Simulation summary

Within DFT-r2SCAN, hexagonal germanium [P6<sub>3</sub>/mmc] (hexagonal-diamond structure, in tension along [10-10], other stresses relaxed) is found to have a transverse strain ε_[-12-10] under an applied tensile strain of 1% of -0.2 %, a transverse strain ε_[-12-10] under an applied tensile strain of 2.5% of -0.5 %, a transverse strain ε_[-12-10] under an applied tensile strain of 5% of -1.0 %, a transverse strain ε_[-12-10] under an applied tensile strain of 7.5% of -1.3 %, a transverse strain ε_[-12-10] under an applied tensile strain of 10% of -1.7 % and a transverse strain ε_[-12-10] under an applied tensile strain of 12.5% of -2.0 %.
ZrO2 [Pca21] (polar orthorhombic structure, axes b < c < a, in tension along [100], other stresses relaxed) was studied in DFT-r2SCAN, where its transverse strain ε<sub>⊥</sub> orthogonal to [010] and the load under an applied tensile strain of 5.6% equals -0.2 %, its transverse strain ε<sub>⊥</sub> orthogonal to [010] and the load under an applied tensile strain of 6.2% equals 2.2 % and its transverse strain ε<sub>⊥</sub> orthogonal to [010] and the load under an applied tensile strain of 7.5% equals 2.4 %.